DFT results

* Ba2Ga2Al2Se7S (space group Cm): DFT-LDA (remark: doubtful: it includes the strain energy of another functional's geometry) energy of mixing from BaGaAlS4 and BaGaAlSe4 in the P4/nbm structure 2.040 meV/atom